Simulation summary

[r2SCAN] Sr3HfO5 (space group P-4n2, tetragonal): calculated density = 6.04 g/cm3, formation energy with respect to competing phases = 46 meV/atom, E_coh = 6.19 eV atom⁻¹
[r²SCAN+U] FePtInO5 (space group Pbam, orthorhombic): formation enthalpy = -1.34 eV atom⁻¹
[r2SCAN] LiY2O3 (space group Cmmm, orthorhombic): rigidity modulus = 85 GPa, Young's modulus E = 215 GPa
[r²SCAN+rVV10] CoIn2Te4 (space group P-3m1): formation enthalpy = -0.27 eV atom⁻¹
[r2SCAN] Ca2MoCu (space group Immm, orthorhombic): net magnetization = 0.00 μB per atom
[r²SCAN+rVV10] WSb2F (space group C2/m, monoclinic): average volume per atom = 22.6 Å3/atom
[r2SCAN] HfNbMn3Ga(10-11) slab (space group P6_3mc, hexagonal): surface energy σ = 2.26 J/m2
[r2SCAN] Y2ScZrO5N (space group P31m): calculated density = 4.95 g/cm3, formation energy with respect to competing phases = 16 meV/atom, E_coh = 7.20 eV atom⁻¹